Calculations on the rhombohedral Na2VTe2(0001) surface (space group R-3m) with r2SCAN+rVV10 yield an ionization potential (IP) of 1.9 eV.
Calculations on the (120) surface of FeAlN2 (space group Pna21) with DFT-r2SCAN yield an ionization potential (IP) of 4.6 eV.
With r2SCAN+rVV10, we obtain for the tetragonal InAl3As4(104) surface (space group I-42m) an ionization potential (IP) of 5.5 eV.
With r2SCAN+rVV10, we obtain for the monoclinic CuTeSeI(001) surface (space group P2_1/c) an ionization potential (IP) of 5.5 eV.
With DFT-r2SCAN, we obtain for the tetragonal red lead(110) surface (space group P4_2/mbc) an ionization potential (IP) of 5.2 eV.
With r2SCAN+rVV10, we obtain for the (110) surface of Ti2Co2SnTe (space group I-42d) (no spin) an ionization potential (IP) of 4.4 eV.
With r2SCAN+rVV10, we obtain for the hexagonal CrN2H2(0001) surface (space group P6_3/mmc) (spin polarization neglected) an ionization potential (IP) of 2.9 eV.
With r2SCAN+U, we obtain for the hexagonal tungsten trioxide(10-10) surface (space group P6) an ionization potential (IP) of 8.1 eV.
Calculations on the (010) surface of ZnBe2Te3 (space group Cc) with DFT-r2SCAN yield an ionization potential (IP) of 5.4 eV.
Calculations on the hexagonal Na6ZnO4(10-10) surface (space group P6_3mc) with DFT-r2SCAN yield an ionization potential (IP) of 2.7 eV.
Calculations on the rhombohedral CaZr2Ge2O6(BO3)2(0001) surface (space group R-3) with DFT-r2SCAN yield an ionization potential (IP) of 5.2 eV.
Calculations on the rhombohedral SrBi2O4(0001) surface (space group R-3m) with r2SCAN+rVV10 yield an ionization potential (IP) of 4.7 eV.
Calculations on the rhombohedral B6TeO12(02-21) surface (space group R-3) with DFT-r2SCAN yield an ionization potential (IP) of 8.2 eV.
With DFT-PBEsol, we obtain for the (010) surface of Fr2ZrO3 (space group Cmce) an ionization potential (IP) of 3.7 eV.
With DFT-r2SCAN, we obtain for the trigonal HfAl4C4(0001) surface (space group P-3m1) an ionization potential (IP) of 4.1 eV.
Calculations on the (0001) surface of CaSn2N2 (space group R-3m) with r2SCAN+rVV10 yield an ionization potential (IP) of 5.7 eV.
Calculations on the (10-10) surface of Sn6SiO8 (space group P63mc) with DFT-r2SCAN yield an ionization potential (IP) of 5.2 eV.
With DFT-r2SCAN, we obtain for the rhombohedral LaNdAl2O6(10-14) surface (space group R32) (remark: 4f levels left out) an ionization potential (IP) of 6.5 eV.
With DFT-r2SCAN, we obtain for the orthorhombic iron disulfide(101) surface (spin polarization neglected) an ionization potential (IP) of 5.0 eV.
With DFT-r2SCAN, we obtain for the cubic silicon(211) surface (space group Ia-3) an ionization potential (IP) of 5.0 eV. Experimentally, Si (Fd-3m) has an ionisation energy of 5.33 eV.
Calculations on the monoclinic Cs6InGaSb4(101) surface (space group P2_1/m) with DFT-r2SCAN yield an ionization potential (IP) of 2.5 eV.
With DFT-r2SCAN, we obtain for the orthorhombic TlPbZrTaO6(100) surface (space group Aem2) an ionization potential (IP) of 5.4 eV.
Calculations on the orthorhombic RbBiF4(111) surface (space group Pnma) with DFT-r2SCAN yield an ionization potential (IP) of 7.0 eV.
Calculations on the α-magnesium arsenide(111) surface with r2SCAN+rVV10 yield an ionization potential (IP) of 4.5 eV.
With DFT-r2SCAN, we obtain for the monoclinic Sr3La2O6(10-1) surface (space group C2/m) an ionization potential (IP) of 3.9 eV.
Calculations on the orthorhombic C4H11NBr2(101) surface (space group Pnma) with r2SCAN+rVV10 yield an ionization potential (IP) of 5.8 eV.
With r2SCAN+rVV10, we obtain for the monoclinic KMoOCl5(001) surface (space group C2/m) an ionization potential (IP) of 7.4 eV.
With r2SCAN+rVV10, we obtain for the (001) surface of YInTe4 (space group I4/mcm) an ionization potential (IP) of 3.9 eV.
Calculations on the (001) surface of CdSc2O4 (space group Pnma) with DFT-r2SCAN yield an ionization potential (IP) of 6.3 eV.
With r2SCAN+U, we obtain for the ilmenite-type MgMnO3(0001) surface an ionization potential (IP) of 5.8 eV.
With DFT-r2SCAN, we obtain for the pyrite-type lead dioxide(311) surface an ionization potential (IP) of 6.7 eV.
Calculations on the rhombohedral potassium iodate(11-20) surface (space group R3c) with DFT-r2SCAN yield an ionization potential (IP) of 6.3 eV.